Task: estimate the HISS result for H interstitial defect in amorphous InGaZnO4, cooling rate = 270 K/ps (averaged over samples) (remark: a learned potential made the glass; the activation energy is too high, to judge by measurements).
Answer: long-range diffusion barrier relative to the most stable site, q = +1 1.49 eV